Calculated properties

The (001) facet of reidite (zirconium silicate) [I41/a, #88] (film thickness 8.0 Å) was studied in DFT (LDA), where its electron affinity equals 3.8 eV.

In the lab, the (110) surface of GaAs (F-43m) shows an electron affinity of 4.07 eV (single crystal, (110) face, photoelectric threshold minus gap). Within HSE06@PBE, the (110) surface of zinc-blende GaAs [F-43m] (10.0 Å film) is found to have an electron affinity of 4.0 eV.

Experimentally, the (110) surface of AlSb (F-43m) has an electron affinity of 3.65 eV (single crystal, (110) face, photoelectric threshold minus gap). cubic aluminum antimonide (110) (film thickness 6.5 Å) was studied in HSEsol, where its electron affinity equals 5.0 eV.

Li2NbBiO6 (11-20) [R-3, #148] (film thickness 10.4 Å) was studied in BLYP, where its electron affinity equals 6.0 eV.

Within HSE03, an O substitutional in a sheet of C (carbon) (1 out of 32) is found to have an electron affinity of 3.5 eV.

Within DFT-PBEsol, ordered Hf0.5Ti0.5Se2 (010) [Pc, #7] (film thickness 19.4 Å) is found to have an electron affinity of 5.4 eV.

Within HSE06@PBE, ordered Mg0.5Zn0.5O (010) [Cm, #8] (film thickness 6.6 Å) is found to have an electron affinity of 3.4 eV.

A (0001) film of In2O3 (about 10 Å thick) was studied in HSE06@PBE, where its electron affinity equals 4.9 eV.

Within DFT-PBE, α-NaFeO2-type potassium bismuth sulfide (11-20) (film thickness 10.4 Å) is found to have an electron affinity of 3.2 eV.

Within PBE+SOC, ordered Sn0.5Ge0.5 (110) [F-43m, #216] (10.8-Å-thick slab passivated with hydrogen) is found to have an electron affinity of 3.9 eV.

Within PBE+D3(BJ), the (10-10) surface of Mg2ZnO3 [P-3m1] (5.2 Å film) is found to have an electron affinity of 4.2 eV.

MgCdSSe (11-20) [P3m1, #156] (film thickness 8.3 Å) was studied in BLYP, where its electron affinity equals 3.5 eV.

Within DFT-r2SCAN, YScN2 (110) [P4/mmm, #123] (film thickness 11.8 Å) is found to have an electron affinity of 2.9 eV.

The (110) facet of MgV2O6 (magnesium metavanadate) [C2/m, #12] (film thickness 13.0 Å) was studied in DFT-PBEsol, where its electron affinity equals 5.3 eV.

Within DFT-HSE06, a freestanding sheet of TiSnTeSSe2 (remark: doubtful: the step to a band edge, which was taken from another method's bands, may not hold here) is found to have an electron affinity of 5.6 eV.

Within DFT (LDA), wurtzite aluminum phosphide (11-20) (film thickness 3.9 Å) is found to have an electron affinity of 3.8 eV.